Simulation summary

crystal & functional & remark & formation energy when neutral (Mo-rich, with C from graphite) [eV] & formation energy when neutral (S-rich, with C from graphite) [eV] \\
\hline
C_S defect in a free-standing 2H-MoS$_2$ monolayer & rev-vdW-DF2 & a lower bound, as the guest's own compounds aren't counted; not checked against measurements & 2.40 & 3.74 \\